We ran transition-state theory on HSE06-D3(BJ)//r2SCAN+rVV10 on the etch step (*O)2SiF2 + HF(g) → (*O)SiF3 + *OH (HF breaking the Si-O back bond, with a neighbouring group of the surface as the proton's relay; once the site has reacted with 1 HF) on α-quartz SiO2(10-10) with 7.6 vicinal silanols per nm² (cell area 1.31 nm²) (remark: r2SCAN+rVV10 missed its lab check on barriers) and found that its base-10 logarithm of the reaction rate in s⁻¹ per unoccupied site, starting from the gaseous reactant at 1 Torr and 250 °C is -4.9, its base-10 logarithm of the reaction rate in s⁻¹ per unoccupied site, starting from the gaseous reactant at 1 Torr and 600 °C is -2.3, its common logarithm of the rate coefficient in s⁻¹ for crossing the barrier from the adsorbed state at 25 °C is -10.9, its common logarithm of the rate coefficient in s⁻¹ for crossing the barrier from the adsorbed state at 250 °C is -1.2 and its common logarithm of the rate coefficient in s⁻¹ for crossing the barrier from the adsorbed state at 600 °C is 3.9.
When the reaction HI* → H* + I* on Ru(0001) precovered with 2.5 acac per nm² (1.59 nm² cell, acac: acetylacetonate) is calculated with rev-vdW-DF2 (remark: this method missed its lab check on clean surfaces' barriers; the layer rearranges into a higher form than its reference, and a lower one may exist; a lower path, on which other bonds change too, may exist; any barrier to entering the layer is left out; the saddle is mainly another motion than the bond's breaking), the apparent activation energy relative to the gas-phase reactant is -0.02 eV.
When heavily germanium-doped AlP (F-43m, 1.5×10²¹ dopant atoms/cm³ on 6.25% of the aluminum sites) (periodic dopants in the neutral charge state, lattice vectors of the r2SCAN-relaxed undoped host, spin-orbit effects omitted) is calculated with HSE06 on r2SCAN geometries (remark: not checked against measurements), the VBM shift upon doping, with host-core alignment is -0.047 eV, the unfolded spectral weight of the valence band maximum is 99 %, the proportion of the VBM wavefunction residing on Ge is 1.1 %, the host-core-aligned shift of the conduction band minimum (CBM) with doping is -0.073 eV, the retained spectral weight at the conduction band minimum (CBM) is 99 % and the fraction of the conduction band edge state on germanium is 6.0 %.
We ran rev-vdW-DF2 on the reaction Mo(PhEt)2* + O* → Mo(cyclo[C(CHCH3)CHCHCHCHCH])(PhEt)* + OH* on Mo(321) precovered with 7.8 O per nm² (1.67 nm² cell, PhEt: ethylbenzene) (remark: this method missed its lab check on clean surfaces' barriers; the barrier may be far too high, as the path may not begin at the reactant's lowest pose; the clean surface was searched harder than the layer; only an estimate, as no saddle converged; it binds differently on the clean surface; the clean surface's cell may differ in width) and found that its transition-state energy relative to that on the clean surface, both referenced to the gas phase is 4.15 eV.
We ran RPBE on Mn5/Pt(111) (prior to any reaction with the substrate) (remark: the same calculation in r2SCAN+rVV10 missed its lab check) and found that its ΔE(upright or heaped − flat-lying) is 1.32 eV.
When a F_O-V_Ga pair in beta-gallium(III) oxide [#12] (Ga site: 4-fold O coordination, mean distance 1.84 Å, O site: 3-fold Ga coordination, mean distance 1.91 Å, net moment 3 μB (q = +1) and 2 μB (q = 0), metastable geometry for q = +1) is calculated with DD-r2SCAN (remark: the host also self-traps holes; from an extrapolated curve; such barriers missed their lab check, and real ones can be far lower), the classical hole-capture energy barrier from the crossing of the configuration-coordinate curves, initial charge 0 is 0.00 eV.
We ran harmonic transition-state theory on RPBE//rev-vdW-DF2 on the reaction Co(iPr-amd)2* → Co(iPr-amd)* + iPr-amd* on Si-terminated CoSi2(111) precovered with 6.1 Co per nm² (1.49 nm² cell, iPr-amd: N,N'-diisopropylacetamidinate) (remark: the program warned about an electronic state; DFT didn't follow the whole path; may be too fast, as any rise to the separated fragments isn't counted; may be bound too weakly, as this method favours another spin; the reactant is unbound in this method, so this means little) and found that its decadic logarithm of the forward rate coefficient in s⁻¹ at 200 °C is 11.4, its decadic logarithm of the forward rate coefficient in s⁻¹ at 300 °C is 11.8 and its decadic logarithm of the forward rate coefficient in s⁻¹ at 400 °C is 12.1.
When the aqueous cleavage of the Si-O bond of SiF3-OGa(OH)2(H2O) (a cluster model of a silicate of Ga) by acid hydrolysis with H3O⁺ (3 further explicit waters, etchant at 1 mol/L, associative path) is calculated with LC-ωPBE-D3(BJ)/SMD//B3LYP-D4 (remark: this method missed its lab check; the change with temperature is unreliable; the metal has fewer neighbors than in many solids, so may react far more easily than its film; the metal may hold too few waters; forms with a further bridge, which can be much lower, were left out), the base-10 logarithm of the per-bond Eyring rate in s⁻¹ at 80 °C and an etchant concentration of 1 mol L⁻¹ is 6.7 and the base-10 logarithm of the per-bond Eyring rate in s⁻¹ at 160 °C and an etchant concentration of 1 mol L⁻¹ is 5.9.
When a Ga atom (bonded to 4 O; 3.70 Å from the defect) at an O vacancy (charge 0; the missing O was bonded to 1 Ga and 3 Zn; nearest metals Zn at 1.7 Å, Zn at 1.8 Å, Zn at 1.9 Å, Ga at 3.0 Å and Zn at 3.2 Å) in non-crystalline Ga-Zn oxide of metal composition Ga:Zn = 1:2 is calculated with HSE06 on r2SCAN geometries (remark: such values missed their lab check; a learned potential made the glass; includes a lasting rearrangement of the glass), the ⁷¹Ga quadrupole coupling constant (C_Q) is 12.8 MHz.
When the reaction Al(SCH3)* + 2 F* → Al vacancy + AlF2(SCH3)(g) at a top Al atom (originally bonded to 6 F) on α-AlF3(01-12) at its sixfold site (1.92 nm² cell) is calculated with HSE06-D3(BJ)//r2SCAN+rVV10 (remark: not checked against measurements), the energy cost of releasing the etch product from the surface into the gas phase is 5.27 eV.
We ran HSE06 on r2SCAN geometries on a Zn atom (bonded to 4 O; 3.65 Å from the defect) at an O vacancy with one H 2.1 Å away (charge -1; as H on metal; the missing O was bonded to 1 Ga and 2 Zn; the metals nearest to the vacant site are Zn at 1.4 Å, Ga at 1.6 Å, Zn at 2.8 Å, Zn at 3.4 Å and Zn at 3.6 Å) in am-InGaZnO4 (remark: such values missed their lab check; a learned potential made the glass; metals trap two of the electrons, and in HSE06 such forms are almost never as stable as charge +1) and found that its ⁶⁷Zn NMR quadrupolar coupling parameter C_Q is -35.9 MHz.
We ran GGA-PBEsol on Mg at the coincidence interface of Mo(110) with Ti(0001) (one solute atom per 1.05 nm², matched at 15:14 surface cells, rotated by 0.4°, Ti strained by 1.4% and -0.6%) (remark: the same calculation in r2SCAN missed its lab check; an idealized interface, with no sites tried inside the Ti; the partner has distorted; a lower, rearranged form isn't counted) and found that its change in ideal work of separation per segregant atom, Rice-Wang thermodynamic model, segregant on the Mo fracture surface (negative if embrittling) is -1.35 eV.
We ran r²SCAN on an O atom (bonded to 3 Ga; 2.70 Å from the defect) at interstitial H (charge -1; as H on metal; nearest metals Ga at 1.8 Å, In at 2.1 Å, Ga at 2.5 Å, Zn at 2.6 Å and Ga at 2.6 Å) in a-InGaZnO (In:Ga:Zn = 1:3:2) (remark: such values missed their lab check; a learned potential made the glass; usually not the lowest form at this charge) and found that its ¹⁷O quadrupole coupling constant (C_Q) is 5.99 MHz and its quadrupolar asymmetry parameter η_Q is 0.32.
When HfF4/SiH4/H2 thermal ALD of HfSi on the Si-terminated HfSi(210) surface (axes b < c < a) (doses: 10 Pa for 2 s then 100 Pa for 10 s then 100 Pa for 10 s, with 5 s purges) is calculated with a mean-field microkinetic model on rev-vdW-DF2 (worse than guessing on published processes) (remark: this model missed its lab check; some by-products' volatility is assumed; no growth of HfSi; that may be false, as this functional puts deposition too far uphill), the net GPC (Hf, 300 °C) is 0.00 atoms/nm², the net GPC (Si, 300 °C) is 0.00 atoms/nm², the net GPC (Hf, 400 °C) is 0.025 atoms/nm² and the net GPC (Si, 400 °C) is 0.050 atoms/nm².
We ran r2SCAN+rVV10 on Sb on S's site in Ge4Se3S [P-1] (an ordered alloy) and found that its Sb–Ge nearest-neighbour bond length for charge -1 is 2.69 Å and its antimony displacement from the lattice site in the -1 charge state is 0.23 Å.
We ran r2SCAN+rVV10 with HSE06 band edges on Te_S in ordered GeSe0.25S0.75 [#2] (ordered alloy, 2i site 3-fold coordinated by Ge, average bond length 2.43 Å, elemental reservoirs) (remark: not converged with the cell's size; not checked against measurements) and found that its defect formation energy at mid-gap is 0.77 eV and its favoured charge state with the Fermi energy at the middle of the band gap is 0.00 e.
When a Co atom (bonded to 3 C and N, and to 3 Cu of the surface) of intact adsorbed Co(CO)3(NO) on bare Cu(111) (coverage 1.14 per nm²) is calculated with r2SCAN on r2SCAN+rVV10 geometries, the atoms-in-molecules (AIM) charge on Co in the ground state is 0.56 e, the Bader atomic charge q(Co) in the core-hole final state, hole charge counted is 0.42 e and the core-hole-induced increase in the adsorbate's Bader electron count (overestimates CT) is 0.90.
When H2 adsorbed on Rh(211) precovered with 2.8 CH2CHCH2 per nm² (1.07 nm² cell) is calculated with r2SCAN+rVV10//rev-vdW-DF2 (remark: the same calculation in rev-vdW-DF2 missed its lab check on clean surfaces; an adsorbed state may be short-lived; it may split as it lands; the slab's lower magnetic state isn't used), the energy of adsorption (negative = exothermic) is -0.49 eV and the adsorption energy penalty vs. the clean surface (positive = weaker binding) is 0.26 eV.
We ran r²SCAN on a Ga atom (bonded to 4 O at 1.83 to 1.85 Å) in amorphous Ga-Zn oxide (Ga:Zn = 1:1) (defect-free, quenched sample 5) (remark: such values missed their lab check; a learned potential made the glass) and found that its ⁷¹Ga quadrupole coupling constant (C_Q) is -11.1 MHz and its quadrupolar asymmetry parameter η_Q is 0.39.
When P on O's site in monoclinic HfO2 [P21/c] (threefold O site, charge +1, P relaxed off the site, like an interstitial beside a vacancy, no free-carrier scattering, 1e20 defects/cm³, axes a < b < c) is calculated with HSE06 (partly with r2SCAN force constants) + T-matrix and Boltzmann transport (remark: the same calculation in r2SCAN missed its lab check on dopants that give free carriers; the defect's scattering is probably a little low; the host's anharmonic force constants fit less well than usual), the κ_ph (∥ a, 300 K) is 10.5 W/m·K, the b-axis lattice thermal conductivity κ_lat at room temperature is 10.9 W/m·K and the lattice thermal conductivity perpendicular to the ab plane at room temperature is 9.06 W/m·K.
When interstitial Co in diamond cubic Si [Fd-3m] (charge 0, spin 1/2, about D3d symmetry, nucleus: Si with 4 Si at 2.35 to 2.36 Å, 3.55 Å from the atom with the most spin, mean of 6 alike) is calculated with DD-PBE0 on HSE06 geometries (remark: not HSE06's ground state; the isotropic part lacks core polarization), the isotropic hyperfine interaction with the ²⁹Si nucleus is -2.30 MHz and the anisotropic HF interaction constant b for ²⁹Si (defined by A∥ = a + 2b) is -0.89 MHz.
We ran r2SCAN+rVV10 on a freestanding (100)-oriented film of rocksalt AlN (Fm-3m, 8 cation layers thick) (2×2 surface unit cell, area 32 Å², H2O adsorbed on both sides, 2 on each) (remark: not checked against measurements; it may have no barrier to the lower form; only metastable) and found that its surface stress f along the 5.70 Å cell axis (f > 0 for tension) is 0.11 N/m, its transverse surface stress (90° to the 5.70 Å cell axis, tensile > 0) is -3.25 N/m and its surface shear stress magnitude along the 5.70 Å cell vector is 0.01 N/m.
When a magnesium dopant on a silicon site neighboring a vanadium dopant on a silicon site in 4H-silicon carbide [#186] (energetically preferred configuration in each charge state) is calculated with DD-r2SCAN (remark: not checked against measurements), the lowest diagonal component of the elastic dipole tensor in its principal axes, for charge state -1 and a Fermi level at the valence band edge (positive if it swells the crystal) is 12.8 eV, the elastic dipole tensor, middle principal component, q = -1, E_F at VBM, positive if the defect expands the lattice is 14.5 eV and the highest elastic dipole principal value for the defect with charge -1, Fermi level at the top of the valence band (expansion positive) is 15.0 eV.
We ran HSE06 (partly with r2SCAN force constants) + T-matrix and Boltzmann transport on Bi_Si in beta-silicon nitride [#176] (1E20 defects/cm3 of charge -1, Bi shifted off its lattice site (interstitial-like, adjacent vacancy), no phonon scattering by carriers, direction-averaged) (remark: the same calculation in r2SCAN missed its lab check on dopants that give free carriers; the defect's scattering is probably a little low; this method makes the pure crystal's conductivity far too high) and found that its defect contribution to the thermal resistivity at room temperature is 15 m K/kW.
When the initial complex formed between Mo(OH)2Cl3 and H2O in the gas phase before protolytic cleavage to Mo(OH)3Cl2 and HCl (doublet state) is calculated with PBE0-D3(BJ)//ωB97X-D3(BJ) (remark: not checked against measurements), the enthalpy at 298 K with respect to the infinitely separated reactants is -56.5 kJ/mol.
When an H atom (neighbours Ga at 1.60 Å (which has 3 O); nearest O at 2.49 and 2.57 Å) at an O vacancy holding one H (charge +1; as H on metal; the missing O was bonded to 2 Ga and 2 Zn; nearest metals Ga at 1.7 Å, Ga at 2.2 Å, Zn at 2.5 Å, Zn at 2.5 Å and Zn at 2.9 Å) in non-crystalline Ga-Zn oxide of metal composition Ga:Zn = 2:1 is calculated with LAK on r2SCAN geometries (remark: such values missed their lab check, which had only other elements; a learned potential made the glass), the C_Q(²H) is 0.066 MHz and the quadrupolar asymmetry parameter η_Q is 0.13.
When an intermediate local minimum on the PES of the gas-phase insertion ZrCl4 + SiHCl → Zr(SiHCl2)Cl3 (S = 0, old bonds retained and new bonds formed, not on the reaction path) is calculated with PBE0-D3(BJ)//ωB97X-D3(BJ) (remark: not checked against measurements), the enthalpy at 298 K with respect to the infinitely separated reactants is -109.3 kJ/mol.
When GaAlAs2 (P-4m2) with a substitutional Mg concentration of 3.4×10²⁰/cm³ (3.12% of Al lattice sites) (chemically ordered alloy, periodic neutral impurities, r2SCAN lattice of the undoped host, spin-orbit coupling neglected) is calculated with LAK on r2SCAN geometries (remark: the same calculation in HSE06 missed its lab check), the calculated band gap change of the undoped host at the same hole concentration in a jellium background is 0.004 eV, the blue shift of the absorption edge of the undoped host at the same hole concentration in jellium is 0.156 eV, the optical effective mass m*_opt of the dopant-free host with as many holes and a uniform neutralizing background is 0.484 mₑ and the unscreened free-carrier plasma energy of the dopant-free host under p-type jellium doping to the same carrier concentration is 0.988 eV.
We ran HSE06 on a F_N-Fe_Ga pair in wurtzite gallium(III) nitride (energetically preferred configuration in each charge state) (remark: not checked against measurements) and found that its relaxation volume of the defect with charge +1, electron chemical potential at the VBM is 7.9 Å3, its trace of the relaxation volume tensor for q = +1, E_F at the CBM is 14.0 Å3, its sensitivity of the defect formation energy to biaxial tensile strain in the (001) plane, charge state +1, electron chemical potential at the VBM is -186 meV/%, its strain derivative of the defect formation energy for uniaxial stress along [100] (tensile strain positive), charge state +1, E_F at the VBM, minimum over defect orientations is -67 meV/% and its maximum strain derivative of the defect formation energy over orientations, uniaxial tension along [100], charge state +1, Fermi level at the VBM is -56 meV/%.
We ran PBEsol on HSE06 geometries on a N_O-W_Hf pair in ordered Hf0.5Zr0.5O2 [#7] (polar orthorhombic phase, Hf and Zr in alternate (001) planes, charge -1, spin 1, on the O site with 2 Hf and 2 Zr at a mean 2.19 Å, about C1 symmetry, nucleus: O with 1 W at 2.06 Å, 1 Hf at 2.13 Å and 1 Zr at 2.14 Å, 2.06 Å from the atom with the most spin) and found that its isotropic ¹⁷O hyperfine constant A_iso is 3.04 MHz, its anisotropic ¹⁷O hyperfine coupling constant b (A∥ = a + 2b) is 1.76 MHz, its ¹⁷O quadrupolar coupling constant C_Q is 2.47 MHz and its net spin within the atom's Voronoi cell is 0.071 electrons.
We ran r2SCAN on r2SCAN+rVV10 geometries on the reaction La-O + H2 → La-H + H-O of one molecule with one La-O bond in La2O3 in non-crystalline form (at one 2.44 Å bond chosen for a low-lying TS, where the attacked La has 6 O neighbors and the leaving O has 4 La, at 90°, 119° and 137° to the bond) (remark: barely checked against measurements; a learned potential made the glass; probably about 0.2 eV too low, to judge by coupled cluster on molecules; the search is unsure in glasses with a metal; the attacked bond doesn't fully break) and found that its relative TS energy ΔE_TS (w.r.t. the gas-phase reactant and guest-free glass) is 0.23 eV and its activation barrier ΔE‡ referenced to the molecule's most stable precursor state at the bond is 0.10 eV.
We ran PW6B95-D3(BJ)//ωB97X-D3(BJ) on the initial complex formed between HfI4 and CH3CH2OH in the gas phase before protolytic cleavage to Hf(CH3CH2O)I3 and HI (spin multiplicity 1) (remark: not checked against measurements) and found that its enthalpy at 298 K with respect to the infinitely separated reactants is -78.0 kJ/mol.